Simulation summary

We ran r²SCAN on substitutional sulfur on the oxygen site in β-Ga₂O₃ (0 charge state, on the oxygen site with 3 gallium neighbors between 1.84 and 1.94 Å) (remark: such values missed their lab check) and found that its O 1s ΔBE (initial state, defective minus perfect crystal, 4-atom average at 2.8 Å from the defect center) is -0.14 eV, its initial-state O 1s core-level binding energy shift relative to the pristine crystal for an atom 2.9 Å from the defect center is 0.01 eV, its mean O 1s BE shift vs. defect-free bulk in the initial-state approximation (2 atoms 3.1 Å from the defect centre, lower-valued of 2 groups at this distance) is -0.02 eV, its O 1s BE shift vs. defect-free bulk in the initial-state approximation (single atom 3.1 Å from the defect centre, higher-valued of 2 environments at this distance) is 0.05 eV and its O 1s ΔBE (initial state, defective minus perfect crystal, 2-atom average at 3.2 Å from the defect center) is 0.14 eV.

We ran PBEsol ΔSCF on r2SCAN+rVV10 geometries on (101̄0)-oriented GaN whose outermost Ga atoms each carry one OH and whose outermost N atoms each carry one H (remark: its lab check passed, but had no case like this) and found that its N 1s core-level binding energy of an interior atom about 6 Å below the surface (relative to vacuum, calibrated against one experimental peak) is 402.33 eV.

We ran r2SCAN ΔSCF on r2SCAN+rVV10 geometries on an N atom (in C6H18N3Si; bonded to 2 C and Si, and to Al of the surface; one of 2 alike) of reacted SiH(NMe2)3 (split into C6H18N3Si (on Al and Ni) and H (on Ni)) on bare NiAl(110) (coverage 1.08 per nm²) (remark: not checked against measurements; other products may be lower) and found that its initial-state part of the N 1s shift (relative to N bonded to 2 C and Si in gaseous SiH(NMe2)3, after adding the adsorbate-free surface's work function) is 2.76 eV.

We ran r2SCAN+rVV10 on one hafnium atom on an unsupported 1H-phase MoS₂ monolayer with one sulfur vacancy on the upper side (at the saddle point for penetration through the sheet) and found that its out-of-plane position relative to the sheet center plane is -1.78 Å, its QB(Hf) is 1.65 e, its site-projected moment of Hf (Hirshfeld scheme) is 0.01 Bohr magnetons, its net spin magnetization is 0 Bohr magnetons, its shortest Hf-S distance is 2.32 Å and its shortest Hf-Mo distance is 2.58 Å.

When Zn on Si's site in alpha-quartz SiO2 (space group P3221) (charge -1, spin 1/2, about C2 symmetry, nucleus: Si with 4 O at 1.59 to 1.63 Å, 1.59 Å from the atom with the most spin, mean of 2 alike) is calculated with HSE (remark: the isotropic part lacks core polarization), the ²⁹Si principal hyperfine coupling constant (smallest in magnitude) is 6.66 MHz, the ²⁹Si principal hyperfine coupling constant (intermediate in magnitude) is 8.61 MHz and the largest-magnitude principal value of the ²⁹Si hyperfine tensor is 9.11 MHz.

We ran B2GP-PLYP-D3(BJ)//ωB97X-D3(BJ) on the gas-phase dissociative electron attachment e⁻ + Ta(allyl)Cl4 → Ta(allyl)Cl3 + Cl⁻ (remark: not checked against measurements) and found that its 0 K thermochemical limit for the reaction is -0.08 eV.

We ran PBEsol (partly with r2SCAN force constants) + T-matrix and Boltzmann transport on Ta on Al's site in α-Al2O3 (space group R-3c) (charge +2, no free-carrier scattering, 1e20 defects/cm³) (remark: the same calculation in r2SCAN missed its lab check on dopants that give free carriers; the defect's scattering is probably a little low) and found that its mean inverse phonon lifetime at 2 THz from defect-induced force-constant changes alone is 0.48 ns⁻¹, its mean inverse phonon lifetime at 3 THz from defect-induced force-constant changes alone is 2.7 ns⁻¹, its mean inverse phonon lifetime at 4 THz from defect-induced force-constant changes alone is 10 ns⁻¹, its mean inverse phonon lifetime at 6 THz from defect-induced force-constant changes alone is 140 ns⁻¹, its mean inverse phonon lifetime at 8 THz from defect-induced force-constant changes alone is 140 ns⁻¹ and its mean inverse phonon lifetime at 12 THz from defect-induced force-constant changes alone is 170 ns⁻¹.

When one impact of a neutral 14.3 eV Xe atom on bare Pt(111) (incident at 45° from the normal, on a line that passes 0.89 Å from Pt at the top and 1.11 Å from Pt at the top, slab at 0 K, depths below the host's highest atom, negative above it) is calculated with r2SCAN molecular dynamics (remark: one trajectory, not a mean), the kinetic energy of the substrate at t = 87.8 fs is 2.63 eV, the kinetic energy of the substrate at t = 95.7 fs is 5.48 eV, the kinetic energy of the substrate at t = 140.4 fs is 4.09 eV, the kinetic energy of the substrate at t = 182.4 fs is 3.05 eV, the kinetic energy of the substrate at t = 203.4 fs is 3.45 eV and the kinetic energy of the substrate at t = 245.5 fs is 2.52 eV.

We ran r2SCAN-D4//ωB97X-D3(BJ) on the gas-phase ion-pair formation e⁻ + AlMe3(PH3) → AlMe2(PH3)⁺ + CH3⁻ + e⁻ (remark: not checked against measurements) and found that its 0 K thermochemical limit for the reaction is 8.71 eV.

We ran PBEsol ΔSCF on r2SCAN+rVV10 geometries on a surface Mo atom (bonded to 10 Mo, and to C of the adsorbate; level with the adsorbate-free surface's top heavy atom; one of 6 alike) beside reacted InMe3 (split into CH3In (on Mo) and 2 × CH3 (on Mo)) on bare Mo(110) (coverage 0.89 per nm²) (remark: its lab check passed, but had no case like this; other products may be lower) and found that its Mo 3d5/2 core-level binding energy relative to EF (calibrated against one experimental peak) is 227.73 eV and its Mo 3d5/2 binding energy shift relative to the substrate peak is -0.16 eV.

We ran PBEsol ΔSCF on r2SCAN geometries on the mean line of the regular O atoms 3 to 5.5 Å from the metal in the amorphous Al2O3 in a stack of amorphous Al2O3 between TaN(001) electrodes with 4.8 more O per nm² (remark: one small model of the interface; the stack has a lower, rebuilt form; the oxide's binding energies are probably too high) and found that its O 1s core-level binding energy referenced to EF and calibrated against one experimental peak is 532.10 eV.

We ran GGA-PBEsol on wurtzite GaN with Zn on 12.5% of the cation sites and Si on 12.5% of the cation sites (stress-free, one quasi-random Ga36Zn6Si6N48 cell, single domain) (remark: not checked against measurements) and found that its stiffness matrix element C11 is 336 GPa, its stiffness matrix element C12 is 128 GPa, its stiffness matrix element C13 is 96 GPa, its stiffness matrix element C33 is 372 GPa and its stiffness matrix element C44 is 89 GPa.